First-principles data

CdIn$_4$As$_4$S (R3m, no. 160), S vacancy defect; DD-RSH-CAM (remark: further charges may be stable); (2+/0) transition level above the valence band 0.17 eV; (2+/0) transition level below the conduction band 0.38 eV
rhombohedral perovskite lanthanum aluminum oxide, N at the O position complexed with Sr at the La position; hybrid DFT (HSE06); (3+/2+) triple donor level above the valence band 0.68 eV; (3+/2+) triple donor level below the conduction band 4.78 eV; (1-/2-) double acceptor level above the valence band 2.18 eV; (1-/2-) double acceptor level below the conduction band 3.29 eV
Li3ScTi2Se6 (C2/m); hybrid DFT (HSE06); computed smallest direct gap 1.57 eV
Y$_6$Cu$_5$Au (Cmmm, no. 65), 197Au nuclear gamma resonance (NGR) spectrum; DFT (r2SCAN); electric quadrupole splitting at the gold nucleus 0.11 mm/s
Sc$_6$BBi$_2$ (Fm-3m, no. 225); DFT (r2SCAN); Curie point 414 K
LaAuAsF (P4/nmm, no. 129); DFT (r2SCAN); Au quadrupolar coupling constant C$_Q$ (absolute value) 3.00 MHz; highest ν$_{NQR}$(Au) 1.50 MHz
Zr$_3$Cu$_2$Au (P4mm, no. 99), 197Au nuclear gamma resonance (NGR) spectrum; DFT (r2SCAN); electric quadrupole splitting at the gold nucleus -0.85 mm/s; V$_{zz}$ at the Au nucleus -8.05 ×10²¹ V/m²; gold electric field gradient (EFG) asymmetry parameter 0.00
Cu2Al2TeSe3 (C2); DFT (r2SCAN) (remark: signs depend on the cell's orientation); Pockels tensor component r$_{12}$ -0.42 pm/V; Pockels tensor component r$_{61}$ -0.14 pm/V
Mo$_2$C(010)/ScAlN$_2$(010) [wurtzite (10-10)] interface; r2SCAN+rVV10; shortest nearest-neighbour distance across the interface 2.24 Å; interfacial dipole energy 1.83 eV
KNa$_3$Au$_2$Bi$_2$ (Pm, no. 6); r2SCAN+rVV10; Au quadrupolar coupling constant C$_Q$ (absolute value) 480 MHz; highest ν$_{NQR}$(Au) 254 MHz
CuAuAl$_2$O$_4$ (P-6m2, no. 187); DFT (r2SCAN) (remark: signs depend on the cell's orientation); second harmonic generation (SHG) coefficient d$_{22}$ 0.20 pm/V
InAl$_7$N$_8$ (Cm, no. 8), Al on the In site, equilibrated with the crystal's decomposition phases; r2SCAN with HSE06 band edges (remark: Its formation energy is below zero at every Fermi level, so either the crystal takes up this defect in bulk, or a competing phase that would limit it isn't listed); defect formation energy of the 0 charge state for E$_F$ at the valence band edge -0.76 eV
glassy Fe$_{0.81}$B$_{0.13}$Si$_{0.06}$; DFT (r2SCAN) (remark: a learned potential made the glass); elastic modulus 144.501 GPa
BaIr$_2$Ge$_2$ (Fddd, no. 70); DFT (r2SCAN); Ir quadrupolar coupling constant C$_Q$ (absolute value) 197 MHz; highest ν$_{NQR}$(Ir) 108 MHz
ζ-niobia, F at the O position, 8f position, fractional coordinates 0.11, 0.45, 0.97, synthesis conditions most favouring the defect; r2SCAN with HSE06 band edges (remark: further charges may be stable); defect formation energy at mid-gap -1.24 eV
C$_{36}$H$_{30}$N$_4$ (P-1, no. 2); r2SCAN+rVV10 shifted to the HSE06 gap; optical constant n at 589 nm 2.15